DFT results

Compound; Space group; System; Theory; Remark; Result
HfOsP; P-62m; r2SCAN structure; r2SCAN + SOC + Boltzmann transport with a constant mean free path; not checked against measurements; "transverse orbital magnetoresistance ratio averaged over three axes for field times mean free path of 100 T nm 2.2 %; transverse orbital magnetoresistance ratio averaged over three axes for field times mean free path of 1000 T nm 50 %; longitudinal Lorentz-force magnetoresistance Δρ/ρ0 (three-axis mean, B × mean free path = 100 T nm) 1.0 %; longitudinal Lorentz-force magnetoresistance Δρ/ρ0 (three-axis mean, B × mean free path = 1000 T nm) 21 %"
gas-phase reaction SiH3(NiPr2) → SiH2(NiPr2) + H; -; -; PBE0-D3(BJ); -; "interatomic distance from silicon to the hydrogen atom of the leaving ligand in the reactant 1.496 Å; total WMBO to the leaving ligand 0.89; relaxed bond force constant k_relaxed for the bond that dissociates 265 N/m; net Bader charge on the leaving group in the reactant -0.69 e; electronic bond dissociation energy without fragment relaxation 369 kJ/mol"
+2 charge state of the peroxide created when holes self-trap in an amorphous InGaZnO4 model cooled at 270 K/ps; -; on atoms within a few Å of an O site at the top of the valence band, originally bonded to Zn at 1.95 Å, In at 2.10 Å, Ga at 2.12 Å, Ga at 2.13 Å, Fermi level at the conduction band minimum, against the perfect film; HSE06; "a learned potential made the glass; not checked against measurements, and a related check on crystals missed; one site in one model; includes a lasting rearrangement of the glass"; E_f (q = +2) 3.35 eV
a free-standing (011) film of 5 cation layers cut from polar orthorhombic (Pca21) HfO2; -; polar axis c, bare; one-shot HSE06 on r2SCAN+rVV10 orbitals and geometries; not checked against measurements; bulk energy of the parent phase with respect to monoclinic P21/c bulk 71.9 meV per cation
alpha-cristobalite SiO2 (101) surface carrying 4.9 × 10¹⁴ single silanols/cm²; -; "band of the Si-O stretch of OH bonded to Si (mixed with the bend of OH bonded to Si; motion of the slab's own bonds; one mode per cell) at the reacting site before the step Hf-O-H* + SiH3(NiPr2) → Hf-O-SiH3* + HNiPr2 (earlier: HfCl4 binds at O-H and loses Cl as HCl, then H2O replaces the grafted group's Cl with OH, releasing HCl (three times)), in-plane cell area of 1.6 nm²"; PBEsol; "not checked against measurements; rough, from few k-points"; IR band intensity per simulation cell (sum over both field directions parallel to the surface) 68 km/mol
CoSi2 (cobalt disilicide); Fm-3m, No. 225; unsupported 3.07-nm-thick nanosheet with (111) faces, made, 30 atomic layers, Si termination top and bottom, bulk-truncated d12(Si–Co) = 0.77 Å, ordered O adatoms (8.2 nm⁻²) on the top face only, 300 K, I ∥ [1-21]; RPBE on rescaled r2SCAN geometries; not checked against measurements; "width-normalised ballistic conductance for a chemical potential shift of -0.2 eV 30.4 G₀/nm; width-normalised ballistic conductance for a chemical potential shift of -0.1 eV 28.9 G₀/nm; width-normalised ballistic conductance for a chemical potential shift of +0.1 eV 25.8 G₀/nm; width-normalised ballistic conductance for a chemical potential shift of +0.2 eV 24.1 G₀/nm"
amorphous In-Ga oxide (In:Ga = 3:1); -; O atom (bonded to 3 In and 1 Ga at 1.88 to 2.34 Å), defect-free, quenched sample 4; HSE06 on r2SCAN geometries; "such values missed their lab check; a learned potential made the glass"; ¹⁷O C_Q -3.02 MHz
amorphous Ga2O3; -; "Ga atom (bonded to 4 O; to 5 O without the defect; 2.27 Å from the defect) at an O vacancy (charge +2; the missing O was bonded to 4 Ga; nearest metals Ga at 2.1 Å, Ga at 2.2 Å, Ga at 2.3 Å, Ga at 2.4 Å and Ga at 3.3 Å)"; r²SCAN; "such values missed their lab check; a learned potential made the glass"; "nuclear quadrupole coupling constant C_Q of ⁷¹Ga -15.7 MHz; electric field gradient asymmetry parameter 0.37"
gaseous ZnMe(OCH2CF3); -; name: methyl(2,2,2-trifluoroethoxo)zinc; ωB97X-D3(BJ); -; zero-point energy EZP 2.268 eV
Co (cobalt); P6_3/mmc, No. 194; C interstitial at the 1/3⟨11-20⟩(0001) edge dislocation, dislocation with 1/3⟨11-20⟩ Burgers vector on the (0001) slip plane, line parallel to ⟨1-100⟩, supercell length 8.7 Å per defect along the line; r2SCAN on RPBE geometries; "this method missed its lab check in other metals; this method wrongly puts fcc cobalt below hcp"; binding energy to the dislocation (positive = attractive) 0.22 eV
4H-silicon carbide; -; vanadium dopant on a silicon site, at the k site of Si, total magnetic moment 1 μ_B for q = 0 and 2 μ_B for q = -1; DD-r2SCAN; -; "acceptor ionization energy (−1/0) 2.04 eV; (−1/0) defect level below the bottom of the conduction band 1.47 eV"
InGaZnO4 (space group R3m) with 6.25% Si substitution on the Ga sublattice (7.7×10²⁰ cm⁻³); -; crystalline, Ga and Zn in distinct layers, ordered neutral dopants, lattice constants fixed at pristine r2SCAN values, SOC neglected; LAK on r2SCAN geometries; not checked against measurements; "Fermi energy referenced to the CBM (RBA, dopant-free host, same electron density) 0.971 eV; DOS(EF) of the pristine host under equivalent rigid-band electron doping 1.5e+21 per eV per cm³"